Formula  Symmetry  System  Theory  Result
orthorhombic HgSTeZn  I212121  uniaxially strained by +1.5% along [001]  HSE06  calculated band-gap energy 1.15 eV
monoclinic FSSr  C2/m  -  SOGGA  formation energy -2.65 eV atom⁻¹
rhombohedral B2O6PtSr  R-3  (11-20)-plane biaxial strain: +3%, cell clamped out of plane  PBEsol  energy relative to the unstrained structure 16.50 meV per atom; average in-plane stress (tensile positive) 7.175 GPa
orthorhombic GeSc  Cmcm  -  HISS  mean atomic volume 18.8 Å^3/atom